crystal; symmetry; case; method; result
CBrN; #160; using the CIN cell parameters; MVS; calculated energy gap 6.2 eV
C₁₆H₁₄IN₃S₂; #1; -; B1WC; calculated energy gap 3.7 eV
TiZr₆Bi; #147; -; MACE-MPA-0 (machine-learned potential); volume 23 A^3/atom
Ca₂Sc₃GaB₄O₁₄; #146; -; DFT (PBEsol); average electron effective mass 0.66 m₀